First-principles data

Crystal & Space group & System & Theory & Remark & Result \\
\hline
amorphous HfO$_{2}$ surface bearing 6.7 OH groups per nm² & - & reaction [C3H7O]* + HfCp(NMe2)3 → NMe2* + [C3H7O]Hf(C5H5)(NMe2)2 (HfCp(NMe2)3 = (cyclopentadienyl)tris(dimethylamido)hafnium) at a full inhibitor layer of isopropanol (bound by iPrOH + OH* → C3H7O* + H2O; 5.0 per nm²), less one molecule per cell,, 1.19 nm² cell & ωB97M-V//r2SCAN+rVV10 & not checked against measurements; from a constrained structure, not a true saddle; one patch of a glass that a learned potential made & saddle-point energy relative to the isolated reactants 3.02 eV; transition-state energy relative to the adsorbed state 3.83 eV \\
amorphous InGaZnO4 (cooled at 3 K/ps) & - & O atom (neighbours Ga at 1.90 Å (which has 3 O), Zn at 1.95 Å (4 O), Zn at 2.00 Å (4 O), Zn at 2.05 Å (4 O); 2.84 Å from the defect) at an O vacancy (charge +1; the missing O was bonded to 1 Ga and 3 Zn; nearest metals Ga at 1.9 Å, Zn at 2.1 Å, Zn at 2.8 Å, Zn at 3.1 Å and Ga at 3.3 Å) & HSE06 on r2SCAN geometries & a learned potential made the glass; it may ionize in a larger cell; this form is never the stable one in HSE06 & N$_{s}$↑ − N$_{s}$↓ in the atom's PAW sphere 0.008 electrons; atomic p spin population (PAW sphere) 0.057 electrons \\
gas-phase reaction ReCp(CO)2(PEt3) → ReCp(CO)2 + PEt3 & - & - & a collision-limit estimate on CCSD(T)//PBE0-D3(BJ) & not checked against measurements & log10 of the upper limit to the high-pressure-limit rate constant (s⁻¹) at 200 °C -13.3; log10 of the upper limit to the high-pressure-limit rate constant (s⁻¹) at 300 °C -7.5; log10 of the upper limit to the high-pressure-limit rate constant (s⁻¹) at 400 °C -3.3 \\
amorphous In-Ga-Zn oxide (In:Ga:Zn = 1:3:2) & - & O atom (bonded to 1 In and 3 Zn; 2.38 Å from the defect) at interstitial H (charge +1; as a hydroxyl; nearest metals Ga at 2.4 Å, Zn at 2.5 Å, Zn at 2.8 Å, Zn at 2.9 Å and Zn at 2.9 Å) & r²SCAN & not checked against measurements; a learned potential made the glass; without the cell's charged background, about 0.2 eV higher per unit of positive charge; with the core hole its sign may differ & initial-state O 1s core-level binding energy shift relative to the O average in the defect-free film -0.15 eV; ΔE$_{B}$(O 1s, initial state) with respect to the same site in the defect-free cell 0.18 eV \\
Hf_Co defect 0.9 Å beneath the Co/Si-terminated (100) surface of CoSi & - & - & rev-vdW-DF2 & this method missed its lab check on pure metals & segregation energy relative to the equivalent site 4.3 Å below the surface (negative if this site is favored) -2.63 eV \\
gas-phase reaction WF5(NEt2) → WF5 + NEt2 & - & - & CCSD(T)//PBE0-D3(BJ) & not checked against measurements & bond dissociation energy at 298 K (as an enthalpy) 320.3 kJ/mol \\
Mo(cyclo[CCHCHCHCH])(CH$_{2}$CHCH$_{2}$)(CO)$_{2}$* on the Mo(111) surface & - & - & optB88-vdW//rev-vdW-DF2 & the same calculation in rev-vdW-DF2 missed its lab check; some starts fell apart, so it may be short-lived & ΔE$_{f}$ [Mo(s), CH$_{4}$(g), H$_{2}$O(g), H$_{2}$(g) reference] 8.03 eV \\
RuAl & Pm-3m & free-standing 0.63 nm thick (110) film, 3 atomic layers, with 7.9 O atoms/nm² adsorbed in an ordered layer on the top face & RPBE on rescaled r2SCAN geometries & functionals differ widely on its moments & maximum magnetic moment per atomic site 0.00 μB \\
gaseous RuBr2 & - & name: ruthenium dibromide & ωB97M-V//ωB97X-D3(BJ) & - & energy change of the anion on relaxation from the neutral geometry -0.08 eV \\
a 4-layer stack of MoSe2 in AbA BaB AcA CaC stacking & - & sites lettered from the bottom, anions in capitals & rev-vdW-DF2 with spin-orbit coupling & not checked against measurements & energy of the valence band top at the Gamma point measured from the vacuum level above -5.250 eV; fraction of the VBM state localized on layer 1 from the bottom 5 %; fraction of the VBM state localized on layer 2 from the bottom 31 %; fraction of the VBM state localized on layer 3 from the bottom 50 %; fraction of the VBM state localized on layer 4 from the bottom 14 %; conduction band edge E$_{c}$ at 0.56 of the Γ–K distance from the zone center, relative to the vacuum level on the upper side -4.340 eV \\
surface dissociation step AlCl₂F* + * → AlClF* + Cl* on Al/Co-terminated CoAl(110) & - & - & optB88-vdW//rev-vdW-DF2 & the same calculation in rev-vdW-DF2 missed its lab check & transition-state energy relative to the adsorbed reactant 0.10 eV; saddle-point energy with respect to the gaseous reactant -1.94 eV \\
zinc-blende GaSb & F-43m & - & HSE06 (partly with r2SCAN force constants) + 3- and 4-phonon and isotope scattering & not checked against measurements & ⟨τ$_{ph}$⁻¹⟩ (0.5 THz, 300 K) 1.5 ns⁻¹; ⟨τ$_{ph}$⁻¹⟩ (1 THz, 300 K) 2.2 ns⁻¹; ⟨τ$_{ph}$⁻¹⟩ (1.5 THz, 300 K) 12 ns⁻¹; ⟨τ$_{ph}$⁻¹⟩ (2 THz, 300 K) 38 ns⁻¹; ⟨τ$_{ph}$⁻¹⟩ (3 THz, 300 K) 47 ns⁻¹ \\
HF + Ge(OH)(GeH$_{3}$)$_{2}$(SiH$_{3}$) reaction yielding GeH$_{4}$ + GeF(OH)(GeH$_{3}$)(SiH$_{3}$) in water & - & undissociated molecules at 1 mol/L in pure water, no explicit solvent & PBE0-D3(BJ)/SMD//B3LYP-D4 & checked against only a few measurements; the continuum hydrates HF too weakly & ΔG of reaction (25 °C) -28.2 kJ/mol \\
the reaction Sc(CH3NC(CH3)NCH2)(Me-amd)2* → Sc(Me-amd)2* + CH3NC(CH3)NCH2* on Sc/Si-terminated ScSi(010) (axes c < a < b) & - & Me-amd: N,N'-dimethylacetamidinate & optB88-vdW//rev-vdW-DF2 & this method puts whole depositions too far uphill; the program warned about an electronic state & reaction energy with each species adsorbed separately -0.34 eV \\
SiF$_{3}$CH$_{3}$ adsorbate on NbSi$_{2}$(10$\bar{1}$2), Si-terminated & - & - & rev-vdW-DF2 & - & ΔZPE of adsorption 0.01 eV; net adsorbate charge (Bader partitioning of the electron density) -0.06 e; ΔWF on adsorption, 1.53 nm² per adsorbate -0.03 eV; highest unscaled harmonic adsorbate frequency ω$_{max}$ 3037 cm-1 \\
BuPO3H2 adsorbed on Ru(0001), with a full layer of H in fcc hollows & - & coverage 0.63 per nm², intact & vdW-DF2 & not checked against measurements & electronic adsorption energy ΔE$_{ads}$, exothermic negative -0.63 eV \\
shorted ZrO$_{2}$-based FeCAP (Pca21 phase, (001) orientation) with NiSi$_{2}$(001) electrodes terminated by silicon & - & 8 cation planes thick, fluorite-type NiSi2 strained to fit the film, abrupt single-domain model, polarization counted from cubic fluorite & r2SCAN+rVV10 & not checked against measurements; the electrode is strained by up to 5.8%; an electrode reconstructed & zero-field out-of-plane polarisation of the structure at the film centre, referenced to the cubic fluorite phase 53.9 μC/cm2; electric flux density D at mid-thickness of the film 53.4 μC/cm2; ε$_{zz}$ at the film center (relative to bulk at the same in-plane lattice) -0.1 % \\
reaction Ni(iPr-amd)2* → Ni(CH3CH(CH2)NC(CH3)NCH(CH3)CH3)(iPr-amd)* + H* on Al/Ni-terminated NiAl(110) & - & iPr-amd: N,N'-diisopropylacetamidinate & rev-vdW-DF2 & - & r(C···H) of the scissile bond in the transition structure 1.60 angstrom; imaginary frequency of the transition state (magnitude, rigid slab) 983 cm-1; total net Bader charge of the adsorbed species in the TS geometry -1.40 e; ΔZPE‡ (forward) -0.16 eV \\
bare (111) face of platinum & - & reaction [C2H3O2]* + MoCl5 → Cl* + [C2H3O2]MoCl4* at a full inhibitor layer of acetic acid (bound by AcOH → C2H3O2* + ½ H2; 7.2 per nm²), less one molecule per cell,, 1.67 nm² cell & optB88-vdW//r2SCAN+rVV10 & not checked against measurements; a product has no bond to the surface, and might desorb & reaction energy with the products still adsorbed, referenced to the separated reactants -1.63 eV \\
rutile TiO2 & - & (111) film at +1% biaxial strain, space group C2, the ideal rutile cell's axes a ≤ b, single domain at 0 K and fixed strain & GGA-PBEsol & the same calculation in r2SCAN+rVV10 missed its lab check; undoped rutile TiO2 comes out much too soft & minimum eigenvalue of the total (electronic + ionic) dielectric tensor 183; intermediate principal static relative permittivity 223; static dielectric constant ε$_{s}$ (largest principal component) 820 \\
gas-phase reaction AsH2(NHMe) → AsH3 + HN=CH2 & - & - & ωB97M(2)//PBE0-D3(BJ) & not checked against measurements & enthalpy of reaction at 298 K 74.9 kJ/mol \\
N on O's site in amorphous In-Ga-Zn oxide (In:Ga:Zn = 1:1:4) & - & at an O site originally bonded to Ga at 1.82 Å, Zn at 1.89 Å, Zn at 1.92 Å & HSE06 (relaxed in HSE06) & a learned potential made the glass; not checked against measurements, and a related check on crystals missed; the RPA puts such levels lower in energy; one site in one model & (+/-) charge transition level below the CBM 0.82 eV \\
aqueous cleavage of the Si-Cl bond of Si(OSiH3)(OH)2-Cl (a cluster model of SiO2 with leftover Cl) by HF & - & 3 further explicit waters, etchant at 1 mol/L, associative path & ωB97M-V/C-PCM//B3LYP-D4 & this method missed its lab check & overall free-energy barrier ΔG‡ (25 °C, largest climb from the reactants or any earlier minimum) 47.7 kJ/mol; log10 of the Eyring rate constant per bond (s⁻¹) at 25 °C and 1 M etchant 4.4 \\
one Rh atom on suspended single-layer 1T-ZrS$_{2}$ with a closest-spaced pair of V_S, one per face & - & where it lands & r2SCAN+rVV10 & the spin state depends on the k-mesh & Rh magnetic moment (Hirshfeld) 0.00 μB; net magnetic moment (spin) 1 μB \\
gaseous BCl2(NHEt) & - & - & PBE0-D3(BJ) & - & electric dipole moment 3.13 D; energy of the highest-lying occupied molecular orbital -7.92 eV; theoretical HOMO–LUMO gap 7.56 eV; zero-point vibrational energy (ZPVE) 239.0 kJ/mol; standard entropy S° at 298 K 366 J/(mol K); calculated harmonic wavenumber of the strongest IR absorption band 1549 cm-1 \\
amorphous In-Ga-Zn oxide (In:Ga:Zn = 2:1:3) & - & O atom (neighbours Zn at 2.01 Å (which has 4 O), In at 2.10 Å (5 O), In at 2.12 Å (3 O); 2.85 Å from the defect) at an O vacancy (charge +1; the missing O was bonded to 1 In and 2 Zn; nearest metals In at 1.4 Å, Zn at 2.5 Å, Zn at 2.8 Å, In at 3.0 Å and Zn at 3.2 Å) & LAK on r2SCAN geometries & not checked against measurements; a learned potential made the glass; this form is never the stable one in HSE06 & oxygen-17 isotropic hyperfine coupling (HFC) -67.9 MHz; smallest-magnitude principal value of the ¹⁷O hyperfine tensor -55.4 MHz; principal value of A(¹⁷O) with the second-largest magnitude -56.0 MHz; largest-magnitude principal value of the ¹⁷O hyperfine tensor -92.2 MHz \\
hydroxylated hexagonal La2O3(0001), with 10.0 OH per nm² & - & inhibitor layer of butanethiol (bound by BuSH + OH* → C4H9S* + H2O), 1.20 nm² cell, 0.8 molecules per nm² & r2SCAN+rVV10 & the slab has a lower form & fractional coverage based on van der Waals radii 0.26; diameter of the widest gap between adsorbed molecules 7.4 angstrom; average elevation of the molecules' outermost atoms above the surface 4.4 angstrom \\
Mo interstitial defect in hydrogenated a-C with 36 at.% H & - & mean over cells' lowest sites & r2SCAN+rVV10 on r2SCAN geometries & not checked against measurements; the glass is a bond-switching model; an electronic state is unsure & (+/0) charge transition level above the VBM 0.01 eV \\
reactant complex (RC) for the ligand-exchange reaction MoCl$_{4}$ + AlH(CH$_{3}$)$_{2}$ → MoHCl$_{3}$ + Al(CH$_{3}$)$_{2}$Cl in the gas phase & - & triplet & ωB97X-D3(BJ) & - & S$_{rel}$ (298 K, 1 bar, separated reactants as zero) -181.2 J/(mol K); d(Mo–Al) of the additional bond between the reactants 2.96 angstrom; bond order (Mayer) of the additional Mo···Al bonding interaction between the reactants 0.13; d(Mo–C) of the additional bond between the reactants 2.43 angstrom; bond order (Mayer) of the additional Mo···C bonding interaction between the reactants 0.49; net charge of the first reactant fragment from Hirshfeld population analysis 0.07 e \\
loss of the N(CH$_{3}$)$_{2}$ ligand from W(N(CH$_{3}$)$_{2}$)* to the W(110) surface, leaving W* & - & - & harmonic transition-state theory on rev-vdW-DF2 & this method missed its lab check on barriers & 200 °C forward rate constant, log10(k/s⁻¹) 6.9; 300 °C forward rate constant, log10(k/s⁻¹) 7.9; 400 °C forward rate constant, log10(k/s⁻¹) 8.7; log10 of the reverse rate coefficient in s⁻¹ per surface site at 300 °C, for unit coverages of the reacting species 6.7 \\
F⁻-induced Si–H bond scission in the SiGe model cluster Si(GeH$_{3}$)(OH)$_{2}$–H in water & - & 3 further explicit waters, etchant at 1 mol/L, associative path & PBE0-D3(BJ)/SMD//B3LYP-D4 & this method missed its lab check; the change with temperature is unreliable & log10 of the Eyring rate constant per bond (s⁻¹) at 80 °C and 1 M etchant 1.3 \\
anatase TiO2 with 1 La for Ti and 1 interstitial Li in 8 formula units & - & lowest arrangement found, stress-free, space group P1, the ideal anatase cell's axes a ≤ b & r2SCAN+rVV10 & not checked against measurements; the cell is polar, so this may be a frozen ferroelectric's response; includes local shifts around the defects & polarization P from ionic displacements and formal charges 12.2 μC/cm2 \\